HCHO* dissociation to HCO* + H* on CO/Ru(0001) with 9.8 CO species/nm², in-plane cell area 1.02 nm²
functional: rev-vdW-DF2
remark: this method missed its lab check on clean surfaces' barriers; any barrier to entering the layer is left out
TS energy vs. gas-phase reactant: -0.77 eV

elementary step HCOOH* → HCOO* + H* on I-covered Mo(321) with 5.4 preadsorbed I atoms per nm², in-plane cell area 1.11 nm²
functional: optB88-vdW//rev-vdW-DF2
remark: the same calculation in rev-vdW-DF2 missed its lab check on clean surfaces' barriers; any barrier to entering the layer is left out
TS energy vs. gas-phase reactant: -0.22 eV